Computed values

We ran HSE06 hybrid DFT on LaYBi2 (space group P4/mmm) and found that its lowest optical phonon frequency at Γ (imaginary shown as negative) is 47.16 cm^-1.